Calculations on the Ge2Te2S(100) surface (space group Cmc21) (d_slab = 3.8 Å) with DFT-r2SCAN (remark: doubtful) yield a WF of 5.12 eV.
With r2SCAN+D3(BJ)-ATM, we obtain for the ζ-V4C3(10-11) surface (d_slab = 7.5 Å) a WF of 4.78 eV.
With DFT-HSE06, we obtain for the Hf3BSe3(010) surface (space group P21/m) (d_slab = 5.3 Å) a WF of 4.25 eV.
Calculations on the Ni2CoV2Si4(11-20) surface (space group P3m1) (d_slab = 5.6 Å) with DFT-PBEsol yield a WF of 4.52 eV.
Calculations on the (311) surface of PtGe2 (space group Fm-3m) (9.0 Å film) with DFT-PBEsol yield a WF of 4.75 eV.
With DFT-r2SCAN, we obtain for the (101) surface of Hf2Ni (space group I4/mcm) (10.0 Å film) a WF of 3.67 eV.
Calculations on the (110) surface of Sc3Te4 (space group C2/m) (7.8 Å film) with DFT-PBEsol yield a WF of 4.20 eV.
With DFT-PBEsol, we obtain for the NiO2F(110) surface (space group C2221) (d_slab = 4.0 Å) a WF of 6.06 eV.
Calculations on the (110) surface of Heusler TiPd2Al (space group Fm-3m) (6.6 Å film) with SOGGA yield a WF of 4.21 eV.
Calculations on the C54-titanium disilicide(110) surface (d_slab = 4.1 Å) with DFT-HSE06 yield a WF of 3.84 eV. When TiSi2 (Fddd) is measured, the work function is 4 eV (approximate mid-value of reported values).
With DFT-HSE06, we obtain for the Al2ZnBa(11-20) surface (space group R-3m) (d_slab = 8.6 Å) a WF of 3.32 eV.
Calculations on the PdNbSi(10-10) surface (space group P-62m) (d_slab = 14.8 Å) with DFT-PBEsol yield a WF of 4.53 eV.
Calculations on the (11-20) surface of Nb4GaC2P (space group P-6m2) (6.4 Å film) with DFT-r2SCAN yield a WF of 3.70 eV.
Calculations on the (110) surface of Mg2ScZn (space group P4mm) (13.3 Å film) with vdW-DF yield a WF of 2.94 eV.
With N12, we obtain for the (11-20) surface of BaSrPtSi (space group R3m) (10.7 Å film) a WF of 2.29 eV.
Calculations on a sheet of TaSn2PtSe8 (space group Pm) (1 layer) with rVV10 yield a WF of 5.40 eV.
With DFT-r2SCAN, we obtain for the Ga3Pt3Sc(0001) surface (space group R-3) (d_slab = 11.7 Å) a WF of 2.93 eV.
Calculations on a slab model of the (110) surface of PdPt8 (~12 Å thick ({100} of the parent cubic lattice), outermost Pt replaced by Ni) with DFT-PBEsol yield a WF of 4.81 eV.
With optB88-vdW, we obtain for the (10-11) surface of Ti2Pt3Zn2 (space group R-3m) (11.2 Å film) a WF of 3.59 eV.
With DFT-HSE06, we obtain for the BiIn2Au3(010) surface (space group Cmcm) (d_slab = 11.5 Å) a WF of 4.01 eV.
With r2SCAN+D3(BJ)-ATM, we obtain for the ZnRhSr(110) surface (space group Pnma) (d_slab = 7.7 Å) a WF of 2.87 eV.
Calculations on the (010) surface of Ti5Nb (space group Amm2) (6.5 Å film) with DFT-PBEsol yield a WF of 3.43 eV.
Calculations on the Al5Si(10-10) surface (space group P-62m) (d_slab = 16.9 Å) with DFT-HSE06 yield a WF of 4.11 eV.
Calculations on a slab model of the (100) surface of Pt5Ti (thickness ~10 Å, Co replacing the outermost Pt atoms) with vdW-DF-cx (remark: doubtful) yield a WF of 3.76 eV.